Calculated properties

crystal & symmetry & system & method & remark & result \\
\hline
MgO(111) after surface hydroxylation, with 13.1 OH/nm² in bridging positions & - & Mo atom (in ClMoO2; bonded to 2 O and Cl, and to 3 O of the surface) of the adsorbed product of the step O-H* + MoO2Cl2 → O-MoO2Cl* + HCl, θ = 1.09 nm⁻² & r2SCAN on r2SCAN+rVV10 geometries & the product may have lower forms & Bader charge of Mo (ground state) 2.62 e \\
fluorinated monoclinic HfO2(-111), with 18.3 F per nm² & - & Mo atom (bonded to 2 O and 2 Cl, and to F of the surface) of intact adsorbed MoO2Cl2, coverage 0.76 per nm² & r2SCAN on r2SCAN+rVV10 geometries & the surface is metastable, as it has a lower form; a bond of the surface opens; less sure, as electrons probably drifted into a level that the hole pulls down & Bader charge of Mo (with the core hole, counting its charge) 2.21 e; adsorbate's gain of Bader electrons with the core hole (which overstates the charge transfer) 0.19 \\
0.5 ML O(3-fold hollow)/Mo(110)-(2×1) & - & surface Mo atom (bonded to O and 10 Mo, and to N of the adsorbate; 1.0 Å below the adsorbate-free surface's top heavy atom; one of 2 alike) beside intact adsorbed ZrCp(NMe2)3, θ = 0.89 nm⁻² & r2SCAN on r2SCAN+rVV10 geometries & at best metastable, as a reacted form is lower & Bader charge of Mo (ground state) 0.46 e; Bader charge of Mo (with the core hole, counting its charge) 0.03 e; range of the initial-state Mo 3d5/2 shifts over the like atoms (highest less lowest) 0.10 eV \\
2H-MoS2 & P63/mmc & P on S's site next to interstitial H, 2H polytype, at the measured lattice, charge 0 & DFT (r2SCAN) & - & Bader charge of Mo (one atom 2.8 Å from the defect's centre) 1.17 e; Bader charge of Mo (mean over 2 atoms 2.9 Å from the defect's centre) 1.17 e; Bader charge of S (mean over 3 atoms 3.1 Å from the defect's centre) -0.64 e; Bader charge of S (mean over 6 atoms 3.2 Å from the defect's centre) -0.63 e; Bader charge of S (one atom 3.7 Å from the defect's centre) -0.63 e; Bader charge of Mo (one atom 4.1 Å from the defect's centre) 1.24 e \\
one Mo atom on free-standing monolayer 1H-NbS2 with one S vacancy in the upper face & - & where it lands from above & rev-vdW-DF2 & - & Bader charge of Mo 0.41 e; Hirshfeld moment of Mo 0.00 μB; net spin moment 0 μB; shortest Mo-S distance 2.34 Å; shortest Mo-Nb distance 2.49 Å \\
cubic HfN & Fm-3m & Mo hopping between interstitial positions & DFT (r2SCAN) & - & Bader charge of Mo (in the lowest state) 0.22 e; magnetic moment of Mo (in the lowest state) 0.0 μB; relaxation volume (in the lowest state) 26.3 Å³; shortest Mo-N distance (in the lowest state) 2.05 Å; shortest Mo-Hf distance (in the lowest state) 2.23 Å \\
added Mo atom in a-Zr2Al2O7 & - & in charge state 0, mean value across supercells & DFT (r2SCAN) & a learned potential made the glass & Bader charge of Mo (at the transition state of migration) 0.79 e; net spin moment (at the transition state of migration) 0 μB; distance from Mo to its nearest atom (at the transition state of migration) 1.94 Å; strain energy of the glass (at the transition state of migration) 4.30 eV \\
cubic WN & Pm-3m & Mo hopping between interstitial positions & DFT (r2SCAN) & - & Bader charge of Mo (at the transition state) 1.10 e; magnetic moment of Mo (at the transition state) 0.01 μB; relaxation volume (at the transition state) 12.4 Å³; shortest Mo-N distance (at the transition state) 2.12 Å; shortest Mo-W distance (at the transition state) 2.69 Å \\
a-SiO2 between two Mo(110) contacts (1.8 extra O/nm²) & - & Mo atom (bonded to 1 O at 2.29 Å, 8 Mo at 2.52 to 3.15 Å and 1 Si at 2.60 Å; in the electrode's outer plane) in a stack & DFT (r2SCAN) & one small model of the interface; the stack has a lower, rebuilt form & Bader charge of Mo (ground state) 0.20 e \\
hexagonal Os & P63/mmc & molybdenum on an osmium site at an I2-type (0001) stacking fault & DFT (r2SCAN) & - & Bader charge of Mo (on the site nearest the fault plane) 0.96 e; distance from Mo to its nearest atom (on the site nearest the fault plane) 2.685 Å; Bader charge of Mo (far from the fault) 0.98 e; distance from Mo to its nearest atom (far from the fault) 2.681 Å; relaxation volume (far from the fault) 1.4 Å³ \\
OH-terminated α-cristobalite SiO2(101) bearing 4.9 single Si–OH groups per square nanometer & - & Mo atom (in ClMoO2; bonded to 2 O and Cl, and to O of the surface) of the adsorbed product of the step O-SiMe3* + MoO2Cl2 → O-MoO2Cl* + SiMe3Cl (earlier: SiMe3(NMe2) binds at O-H and loses NMe2 as HNMe2), θ = 0.61 nm⁻² & r2SCAN on r2SCAN+rVV10 geometries & the product may have lower forms; less sure, as electrons probably drifted into a level that the hole pulls down & Bader charge of Mo (with the core hole, counting its charge) 2.34 e; adsorbate's gain of Bader electrons with the core hole (which overstates the charge transfer) 0.38 \\
gaseous bis(tert-butylimido)bis(dimethylamido)molybdenum (Mo(NtBu)2(NMe2)2) & - & Mo atom (bonded to 4 N), one molecule in free space & r2SCAN on r2SCAN+rVV10 geometries & - & Bader charge of Mo (ground state) 2.22 e; Bader charge of Mo (with the core hole, counting its charge) 1.87 e \\